Within SevenNet-0+D3(BJ) (machine-learned potential), BSe (P-3m1) (remark: doubtful: it relaxed to a cell whose proportions differ from the given one's by over 8%) is found to have a V/N of 15.7 A^3/atom.
Within PET-MAD-S 1.6 (machine-learned potential), Al<sub>4</sub>Se<sub>3</sub>O<sub>2</sub> (C2/m) is found to have a V/N of 16.3 A^3/atom.
BaCuZnSn intermetallic (R3m) was studied in HSE03 (remark: without LO-TO splitting), where its highest phonon wavenumber at q = 0 (without LO–TO splitting) equals 167 cm⁻¹.
Zn<sub>3</sub>Cd<sub>2</sub>S<sub>3</sub>Se<sub>2</sub> (Imm2) (+3% biaxial strain parallel to (010)) was studied in HSE06, where its computed smallest valence-to-conduction band gap at the same k-point equals 1.974 eV.